compound  space group  functional  result
Cs2(OH)F  P2_1/m  r2SCAN  mean Bader charge on cesium atoms 0.87 e; mean Bader charge on oxygen atoms -1.31 e; mean Bader charge on hydrogen atoms 0.47 e; mean Bader charge on fluorine atoms -0.89 e
CaMg6Ag6  Immm  r2SCAN  mean Bader charge on calcium atoms 1.36 e; mean Bader charge on magnesium atoms 1.28 e; mean Bader charge on silver atoms -1.51 e